Computed values

At the DD-r2SCANH level, Y2Ga4ScAlN8 [Amm2] shows an absorption edge at α = 10 μm⁻¹ of 4.312 eV, a reflectivity R(λ = 589 nm) of 16.98 %, an index of refraction n for 589 nm light of 2.401, an extinction coefficient k at 589 nm of 0.000, an index of refraction n for 193 nm light of 2.906 and an extinction coefficient k at 193 nm of 1.571.

According to PBE0-1/3, AgAuK2Te2 [C2/m] has an absorption edge at α = 10 μm⁻¹ of 3.504 eV, a reflectivity R(λ = 589 nm) of 15.89 %, an index of refraction n for 589 nm light of 2.326, an extinction coefficient k at 589 nm of 0.000, an index of refraction n for 193 nm light of 1.882 and an extinction coefficient k at 193 nm of 1.524.

At the GW (G0W0@r2SCAN) level, GaAgSO [P1] (P1 ordering, 60% unlike pairs) (remark: doubtful: a label or description may not fit the structure that was computed) shows an absorption edge at α = 10 μm⁻¹ of 3.673 eV, a reflectivity R(λ = 589 nm) of 17.17 %, an index of refraction n for 589 nm light of 2.415, an extinction coefficient k at 589 nm of 0.002, an index of refraction n for 193 nm light of 2.380 and an extinction coefficient k at 193 nm of 1.134.

According to PBEsol, InCd2NaS4 [Amm2] has an absorption edge at α = 10 μm⁻¹ of 2.483 eV, a reflectivity R(λ = 589 nm) of 20.85 %, an index of refraction n for 589 nm light of 2.647, an extinction coefficient k at 589 nm of 0.279, an index of refraction n for 193 nm light of 2.223 and an extinction coefficient k at 193 nm of 1.585.

According to rev-vdW-DF2, Cu2BiSbS2Cl4 [Amm2] has an absorption edge at α = 10 μm⁻¹ of 1.579 eV, a reflectivity R(λ = 589 nm) of 32.98 %, an index of refraction n for 589 nm light of 3.395, an extinction coefficient k at 589 nm of 0.973, an index of refraction n for 193 nm light of 1.393 and an extinction coefficient k at 193 nm of 1.600.

At the r2SCAN level, HgCd2MgS4 [I-42m] (+1.6% [100] uniaxial strain) shows an absorption edge at α = 10 μm⁻¹ of 2.971 eV, a reflectivity R(λ = 589 nm) of 19.87 %, an index of refraction n for 589 nm light of 2.585, an extinction coefficient k at 589 nm of 0.228, an index of refraction n for 193 nm light of 2.401 and an extinction coefficient k at 193 nm of 1.388.

At the HSE06 level, YNaK2Cl6 [R-3] (under biaxial strain of +3% in the (0001) plane, other dimensions fixed) shows an absorption edge at α = 10 μm⁻¹ of 6.871 eV, a reflectivity R(λ = 589 nm) of 5.294 %, an index of refraction n for 589 nm light of 1.598, an extinction coefficient k at 589 nm of 0.000, an index of refraction n for 193 nm light of 1.997 and an extinction coefficient k at 193 nm of 0.001.

According to PBEsol, FeSr2AsO6 [I4/m] ((110)-layered antiferromagnetic order) has an absorption edge at α = 10 μm⁻¹ of 1.789 eV, a reflectivity R(λ = 589 nm) of 35.99 %, an index of refraction n for 589 nm light of 3.174, an extinction coefficient k at 589 nm of 1.553, an index of refraction n for 193 nm light of 2.120 and an extinction coefficient k at 193 nm of 0.220.

At the HSE06 level, Al2Rb2As2O [C2/m] shows an absorption edge at α = 10 μm⁻¹ of 3.571 eV, a reflectivity R(λ = 589 nm) of 17.95 %, an index of refraction n for 589 nm light of 2.470, an extinction coefficient k at 589 nm of 0.000, an index of refraction n for 193 nm light of 1.982 and an extinction coefficient k at 193 nm of 1.708.

According to r2SCAN, bismuth selenide [P-421c] has an absorption edge at α = 10 μm⁻¹ of 1.739 eV, a reflectivity R(λ = 589 nm) of 47.32 %, an index of refraction n for 589 nm light of 4.454, an index of refraction n for 193 nm light of 0.899 and an extinction coefficient k at 193 nm of 1.528.

According to revTPSS, Si2PN3 [P21] has an absorption edge at α = 10 μm⁻¹ of 2.836 eV, a reflectivity R(λ = 589 nm) of 25.43 %, an index of refraction n for 589 nm light of 3.034, an extinction coefficient k at 589 nm of 0.000, an index of refraction n for 193 nm light of 2.480 and an extinction coefficient k at 193 nm of 1.877.

According to r2SCANh, MoLa2O6 [I-42m] (P = 6 GPa) has an absorption edge at α = 10 μm⁻¹ of 5.293 eV, a reflectivity R(λ = 589 nm) of 12.23 %, an index of refraction n for 589 nm light of 2.076, an extinction coefficient k at 589 nm of 0.000, an index of refraction n for 193 nm light of 2.117 and an extinction coefficient k at 193 nm of 0.557.

At the EV93 level, AlNa2H5 [P4/mmm] (+1.2% biaxial strain parallel to (110)) shows an absorption edge at α = 10 μm⁻¹ of 5.380 eV, a reflectivity R(λ = 589 nm) of 6.943 %, an index of refraction n for 589 nm light of 1.716, an extinction coefficient k at 589 nm of 0.000, an index of refraction n for 193 nm light of 2.492 and an extinction coefficient k at 193 nm of 0.706.

Experiment gives SnS2 (P-3m1) at ambient pressure a refractive index of 2.85 (in the basal plane). At the r2SCAN+D3(BJ) level, 4H-tin disulfide (P = 6 GPa) shows an absorption edge at α = 10 μm⁻¹ of 2.542 eV, a reflectivity R(λ = 589 nm) of 28.90 %, an index of refraction n for 589 nm light of 3.325, an extinction coefficient k at 589 nm of 0.052, an index of refraction n for 193 nm light of 2.705 and an extinction coefficient k at 193 nm of 2.673.

At the r2SCAN level, SrPbSn2O6 [I-42m] (+1.5% biaxial strain in the (100) plane) shows an absorption edge at α = 10 μm⁻¹ of 3.971 eV, a reflectivity R(λ = 589 nm) of 15.21 %, an index of refraction n for 589 nm light of 2.278, an extinction coefficient k at 589 nm of 0.000, an index of refraction n for 193 nm light of 2.114 and an extinction coefficient k at 193 nm of 0.983.

According to r2SCAN+rVV10, ZnTlI3 [C2/m] has an absorption edge at α = 10 μm⁻¹ of 3.573 eV, a reflectivity R(λ = 589 nm) of 17.02 %, an index of refraction n for 589 nm light of 2.404, an extinction coefficient k at 589 nm of 0.000, an index of refraction n for 193 nm light of 1.661 and an extinction coefficient k at 193 nm of 1.258.